Calculated properties

[PBEsol] FeCo2Pt in Pmmm, neutral Co vacancy, 32-atom cell: density of states within about 0.4 eV of the Fermi energy = 1.126 states/eV per atom, spin polarisation near the Fermi level = -45.28 %, M_tot per cell = 49.48 μB, largest on-site spin moment = 2.743 μB
[LDA] PtNiCuAl3 in P4mm, neutral Pt vacancy, 24-atom cell: density of states within about 0.4 eV of the Fermi energy = 0.291 states/eV per atom
[PBEsol] rhombohedral CaSiGe in R3m, Sb substituting for Ge, x_Sb = 25%: density of states within about 0.4 eV of the Fermi energy = 0.338 states/eV per atom
[LAK] trigonal SnGe5 in P3m1: density of states within about 0.4 eV of the Fermi energy = 0.040 states/eV per atom
[PBEsol] tetragonal Cu2TlTe2 in I4/mmm, Ni substituting for Cu, x_Ni = 10%: density of states within about 0.4 eV of the Fermi energy = 0.366 states/eV per atom
[PBEsol] C49 titanium disilicide, W substituting for Ti, x_W = 25%: density of states within about 0.4 eV of the Fermi energy = 0.400 states/eV per atom
[PBEsol] rhombohedral WTi4C5 in R-3m, Nb substituting for Ti (site 2 of 2), x_Nb = 25%: density of states within about 0.4 eV of the Fermi energy = 0.313 states/eV per atom
[PBEsol] orthorhombic HfTiGe2Si2 in F222: density of states within about 0.4 eV of the Fermi energy = 0.350 states/eV per atom
[LDA] tetragonal CoNiSi4 in P4/mmm, neutral Co vacancy defect, periodic cell with 24 atoms: density of states within about 0.4 eV of the Fermi energy = 0.270 states/eV per atom
[PBE] silver subfluoride (Ag2F) in P-3m1, H substituting for F, 11.1% H: density of states within about 0.4 eV of the Fermi energy = 0.129 states/eV per atom
[optB88-vdW] hexagonal WNbO4 in P-6m2 (remark: doubtful): density of states within about 0.4 eV of the Fermi energy = 0.323 states/eV per atom
[PBE] A15 Nb3Pb (remark: doubtful: the average over energy may be far from the value at the Fermi level itself, and can even change the other way): density of states within about 0.4 eV of the Fermi energy = 1.043 states/eV per atom
[LDA (VWN)] 3R-calcium disilicide in R-3m, Sb substituting for Si, biaxial ε∥ = -1.2% on (0001), 12.5% Sb: density of states within about 0.4 eV of the Fermi energy = 0.329 states/eV per atom
[r2SCAN] NbRu3 in P4/mmm, under -1.6% of biaxial strain in the (001) plane: density of states within about 0.4 eV of the Fermi energy = 1.032 states/eV per atom
[PBEsol] monoclinic Ti4MoAl3 in Cm, Nb substituting for Ti (next to 6 Al and 8 Ti), (100) biaxial strain ε∥ = -3% (ordered-cell indexing), 6.25% Nb: density of states within about 0.4 eV of the Fermi energy = 0.907 states/eV per atom
[PBEsol] spinel MnFe2O4 in Fd-3m (remark: not the ground state): density of states within about 0.4 eV of the Fermi energy = 1.036 states/eV per atom, spin polarisation near the Fermi level = -4.34 %, largest on-site spin moment = 3.631 μB; vs experiment: ordered moment 4.6 μB (spinel, for Mn, 4.2 K, tetrahedral A site, neutron diffraction)
[optB88-vdW] tetragonal CaPd2As2 in I4/mmm: density of states within about 0.4 eV of the Fermi energy = 0.431 states/eV per atom
[PBEsol] triclinic Hf7ZrCN7 in P1, O substituting for N (site 4 of 7), 1 out of 14: density of states within about 0.4 eV of the Fermi energy = 0.236 states/eV per atom
[r2SCAN] WMoN2 in P3m1, S substituting for N (site 1 of 8), 4.17% S: density of states within about 0.4 eV of the Fermi energy = 0.390 states/eV per atom
[r2SCAN] Mo (molybdenum), substitutional vanadium impurity, 1 out of 32: density of states within about 0.4 eV of the Fermi energy = 0.593 states/eV per atom
[PBE] maldonite (Au2Bi), neutral Au on the Bi site, periodic cell with 24 atoms: density of states within about 0.4 eV of the Fermi energy = 0.308 states/eV per atom
[rSCAN] trigonal PtCuAl3 in P-3m1, Pb substituting for Al (next to 6 Al, 1 Cu and 4 Pt), 1 out of 18: density of states within about 0.4 eV of the Fermi energy = 0.206 states/eV per atom
[PBEsol] calcite-type iron(III) borate in R-3c (remark: not the ground state; doubtful: two programs disagree under PBEsol): density of states within about 0.4 eV of the Fermi energy = 0.446 states/eV per atom
[PBE] rhombohedral NaBiH6 in R-3, ε_biaxial = -1.5%, strain plane (0001): density of states within about 0.4 eV of the Fermi energy = 0.066 states/eV per atom
[r2SCAN] hexagonal titanium diboride, neutral O in an interstitial position, periodic cell with 24 atoms: density of states within about 0.4 eV of the Fermi energy = 0.176 states/eV per atom
[PBEsol] orthorhombic Sc2Co2SnSi in Fmm2: density of states within about 0.4 eV of the Fermi energy = 0.889 states/eV per atom, largest on-site spin moment = 0.000 μB
[revPBE+D3(BJ)] rhombohedral ZnSiPAs in R3m, neutral Zn vacancy defect, periodic cell with 28 atoms: density of states within about 0.4 eV of the Fermi energy = 0.189 states/eV per atom
[PBEsol] rhombohedral Sn2GeSi in R-3m, Ga substituting for Ge, x_Ga = 12.5%: density of states within about 0.4 eV of the Fermi energy = 0.144 states/eV per atom
[PBE] orthorhombic TaNi3, Ti substituting for Ta, 1 out of 8: density of states within about 0.4 eV of the Fermi energy = 0.646 states/eV per atom
[r2SCAN] rock-salt AgF in Fm-3m (remark: doubtful): density of states within about 0.4 eV of the Fermi energy = 0.102 states/eV per atom
[AM05] hexagonal Nb3CN2 in P-6m2, neutral C vacancy defect, periodic cell with 24 atoms: density of states within about 0.4 eV of the Fermi energy = 0.336 states/eV per atom
[PBEsol] hexagonal ZrSeTe in P-6m2, As substituting for Te, x_As = 25% (remark: doubtful: the average over energy may be far from the value at the Fermi level itself, and can even change the other way): density of states within about 0.4 eV of the Fermi energy = 0.556 states/eV per atom